Crystal  Space group  Method  Theoretical smallest direct gap [eV]
Ag3Rb3Sb2  R-3m  HSE  1.90